DFT results

* tetragonal Mg4S2SeTe (P4/mmm): HSE06 strong optical absorption onset E_onset at 10 μm⁻¹ 4.348 eV, reflectance (589 nm) 18.79 %, n at 589 nm 2.530, extinction coefficient k at 589 nm 0.000, n at 193 nm 2.617, extinction coefficient k at 193 nm 2.413
* SiGe (P-4m2), +1.5% biaxial strain in the (100) plane, other dimensions held: r2SCAN-L strong optical absorption onset E_onset at 10 μm⁻¹ 1.921 eV, reflectance (589 nm) 46.07 %, n at 589 nm 5.038, extinction coefficient k at 589 nm 0.955, n at 193 nm 0.783, extinction coefficient k at 193 nm 2.591
* tetragonal silver indium selenide, [001] axis strained uniaxially by +1.6%: r2SCAN strong optical absorption onset E_onset at 10 μm⁻¹ 1.960 eV, reflectance (589 nm) 27.32 %, n at 589 nm 3.074, extinction coefficient k at 589 nm 0.566, n at 193 nm 2.093, extinction coefficient k at 193 nm 2.039; vs expt.: unstrained AgInSe2 (chalcopyrite, I-42d): refractive index 2.62 (at 10600 nm)
* rhombohedral MnTiCl6 (R-3): PBEsol strong optical absorption onset E_onset at 10 μm⁻¹ 1.032 eV, reflectance (589 nm) 25.90 %, n at 589 nm 3.021, extinction coefficient k at 589 nm 0.373, n at 193 nm 1.732, extinction coefficient k at 193 nm 0.612
* orthorhombic LuAlTa2N4O2 (Fmm2): r2SCAN strong optical absorption onset E_onset at 10 μm⁻¹ 2.298 eV, reflectance (589 nm) 28.37 %, n at 589 nm 3.229, extinction coefficient k at 589 nm 0.384, n at 193 nm 1.978, extinction coefficient k at 193 nm 1.618
* Ba3V2O8 (R-3m), +0.5% uniaxial strain along [1-100]: PBEsol strong optical absorption onset E_onset at 10 μm⁻¹ 3.948 eV, reflectance (589 nm) 15.06 %, n at 589 nm 2.268, extinction coefficient k at 589 nm 0.000, n at 193 nm 2.493, extinction coefficient k at 193 nm 1.094
* rhombohedral CsLiO8BrCl (R3m): PBEsol strong optical absorption onset E_onset at 10 μm⁻¹ 4.397 eV, reflectance (589 nm) 8.256 %, n at 589 nm 1.806, extinction coefficient k at 589 nm 0.000, n at 193 nm 2.193, extinction coefficient k at 193 nm 0.177
* body-centered cubic silver phosphate, [001] axis strained uniaxially by -1.6%: PBEsol strong optical absorption onset E_onset at 10 μm⁻¹ 3.559 eV, reflectance (589 nm) 15.51 %, n at 589 nm 2.281, extinction coefficient k at 589 nm 0.186, n at 193 nm 1.831, extinction coefficient k at 193 nm 0.980; vs expt.: unstrained Ag3PO4 (cubic H2_1, P-43n): refractive index 1.975 (at 589 nm)